Calculated properties

PBEsol on HSE06 geometries predicts that Ru on Al's site in wurtzite AlN (space group P63mc) (charge 0, spin 1/2, about C1 symmetry, nucleus: Ru with 4 N at 2.01 to 2.10 Å, part of the defect and with the most spin) (remark: not checked against measurements) has a quadrupole coupling eQVzz/h of ¹⁰¹Ru of -120 MHz.